Compound & Symmetry & Case & Theory & Remark & Result \\
\hline
BaSr3Bi2O & I4mm & - & r2SCAN+rVV10 & - & √⟨u_c²⟩ of Ba at 298 K 0.113 Å; rms vibrational amplitude of barium in a direction perpendicular to c at 298 K 0.111 Å; √⟨u_c²⟩ of Sr at 298 K 0.109 Å; rms vibrational amplitude of strontium in a direction perpendicular to c at 298 K 0.102 Å; √⟨u_c²⟩ of Bi at 298 K 0.099 Å; rms vibrational amplitude of bismuth in a direction perpendicular to c at 298 K 0.101 Å \\
Mg2Cd2Te3Se & C2 & - & r2SCAN+rVV10 and r2SCAN & - & elastic constant C44 19.7 GPa; elastic constant C55 12.2 GPa; elastic constant C66 19.9 GPa; elastic constant C15 -5.8 GPa; elastic constant C25 -0.1 GPa; elastic constant C35 5.5 GPa \\
GeIrTe & P21/c & - & r2SCAN + spin-orbit coupling & The undoped crystal's own electrons and holes change the coefficient by 10 μV/K or more up to 10¹⁸ per cm³ at 900 K, and the second set's often at heavier doping and lower temperature too. Those values hang on the gap, and on giving electrons and holes the same relaxation time. r2SCAN usually makes a gap too narrow. HSE06 gives these bands a gap of 1.32 eV & largest principal value of the undoped σ/τ tensor at 600 K 0.0012 ×10¹⁸ per Ω m s; largest principal value of the undoped σ/τ tensor at 900 K 0.054 ×10¹⁸ per Ω m s; σ_2/τ (undoped, 600 K) 0.00079 ×10¹⁸ per Ω m s; σ_2/τ (undoped, 900 K) 0.039 ×10¹⁸ per Ω m s; undoped electrical conductivity normalised by relaxation time τ (third principal axis, 600 K) 0.00045 ×10¹⁸ per Ω m s; undoped electrical conductivity normalised by relaxation time τ (third principal axis, 900 K) 0.025 ×10¹⁸ per Ω m s \\
Pb2Bi2Se5 & P-3m1 & - & r2SCAN+rVV10 & - & energy above the convex hull 3 meV atom⁻¹; cohesion energy 3.29 eV/atom; D_calc 7.82 g/cm3; formation enthalpy with spin-orbit coupling -0.435 eV/atom \\
novgorodovaite (Ca2(C2O4)Cl2·2H2O) & - & - & DFT-r2SCAN & - & highest LO frequency of the IR-active modes 3517 1/cm \\
Ag2NiO2 & R-3m & - & r2SCAN+U & - & avg. on-site spring constant k of Ag 87 N/m; avg. on-site spring constant k of Ni 261 N/m; avg. on-site spring constant k of O 100 N/m \\
BaCaMgAs2 & Cmc21 & - & r2SCAN and r2SCAN+rVV10 & - & highest LO frequency of the IR-active modes 310 1/cm \\
BaCa2(AsO4)2 & R-3 & holes & r2SCAN + spin-orbit coupling & The holes are so heavy that they may hop rather than move in bands, which the calculation assumes & thermopower S with 1e+18 carriers/cm³ at 300 K 808 μV/K; thermopower S with 1e+19 carriers/cm³ at 300 K 609 μV/K; thermopower S with 1e+20 carriers/cm³ at 300 K 412 μV/K; thermopower S with 1e+21 carriers/cm³ at 300 K 219 μV/K \\